RbNaMgO$_2$ [C2/c] by HLE16 -> electron effective mass m* 0.47 m_e
ScSCl [Pmmn], sheet, 3-layer by r²SCAN+D3(BJ) (remark: doubtful) -> electron effective mass m* 1.36 m_e
Ca2HgI4 [R-3m], sheet, 1 layer by SCAN+rVV10 -> electron effective mass m* 0.62 m_e
Ca$_2$MgS$_3$ [Immm] by r²SCAN+D3(BJ) (remark: doubtful) -> electron effective mass m* 0.43 m_e
Ag$_2$GeS$_3$ [P2$_1$/c] by r2SCAN -> electron effective mass m* 0.22 m_e
ordered Mg$_{0.5}$Zn$_{0.5}$Se [Pmn2$_1$] by LDA -> electron effective mass m* 0.13 m_e
WMo3Se4Te4 [Cm], sheet, 1 layer by r²SCAN+D3(BJ)-ATM -> electron effective mass m* 0.53 m_e
Ra$_2$Bi$_3$SbO$_{12}$ [C2] by PBEsol (remark: doubtful: the cell isn't fully relaxed) -> electron effective mass m* 0.40 m_e
PbMgAsO4F [C2/c] by mBJ -> electron effective mass m* 1.12 m_e
CaSn$_2$Te$_3$ [P$\bar{3}$m1] by LDA -> electron effective mass m* 0.15 m_e
ordered Hf$_{0.5}$Zr$_{0.5}$SSe [C2/m], sheet, 1L by r²SCAN+D3(BJ) -> electron effective mass m* 0.51 m_e
BaSr$_2$Lu$_2$O$_5$Te [I4mm] by r2SCAN -> electron effective mass m* 0.46 m_e
ordered Mg$_{0.2}$Zn$_{0.4}$Hg$_{0.4}$Se$_{0.4}$Te$_{0.6}$ [P1] by PBEsol -> electron effective mass m* 0.04 m_e
spinel Sn$_3$N$_4$ by r2SCAN -> electron effective mass m* 0.11 m_e
SnZnSSe [P3m1], sheet, 3-layer by HSE06 (remark: doubtful: the cells may differ in a second way, such as a distortion that only some of them made, so their differences needn't come from the stated change) -> electron effective mass m* 0.47 m_e
YInV$_2$O$_8$ [I$\bar{4}$m2] by HISS -> electron effective mass m* 2.04 m_e
Zn$_2$ZrF$_8$ [C2/m] by r2SCAN -> electron effective mass m* 0.87 m_e
ZrTeS$_4$ [P2/m], sheet, 2-layer by r²SCAN+D3(BJ) (remark: doubtful) -> electron effective mass m* 0.44 m_e
FeBi$_2$SnO$_6$ [P2$_1$/c] by r²SCAN+rVV10 -> electron effective mass m* 1.13 m_e
FrLiPo [P4/nmm] by PBEsol -> electron effective mass m* 0.13 m_e
ordered Cd$_{0.75}$Hg$_{0.25}$S$_{0.5}$Se$_{0.5}$ [R3m] by r2SCAN -> electron effective mass m* 0.08 m_e
ordered WS$_{1.5}$Te$_{0.5}$ [C2/m] by HSE06+D3(BJ) -> electron effective mass m* 0.53 m_e
RuAg$_2$O$_2$F$_4$ [C2/m] by rev-vdW-DF2 (remark: doubtful) -> electron effective mass m* 2.50 m_e
Sb6TeO12 [R-3] by r²SCAN+D3(BJ) (remark: doubtful) -> electron effective mass m* 1.84 m_e
Y$_4$N$_2$STe$_2$ [C2/m] by AK13 (remark: doubtful) -> electron effective mass m* 1.20 m_e
ordered In$_{0.5}$Al$_{0.25}$Ga$_{0.25}$Se [Pm] by PBEsol (remark: doubtful) -> electron effective mass m* 0.24 m_e
Rb$_2$Li$_2$SiO$_4$ [P$\bar{1}$] by r2SCAN -> electron effective mass m* 0.47 m_e
RbGeH$_3$ [P2$_1$/m] by GAM -> electron effective mass m* 0.38 m_e
In2SnTeO8 [Cmmm] by HSE06 -> electron effective mass m* 0.24 m_e
K$_2$HOCl [P2$_1$/m] by HISS -> electron effective mass m* 0.48 m_e
ordered Cs$_{0.25}$Rb$_{0.75}$BrF [Amm2] by PBEsol -> electron effective mass m* 1.07 m_e
SnGeO$_3$ [P2$_1$/c], sheet, 2-layer by r2SCAN -> electron effective mass m* 0.65 m_e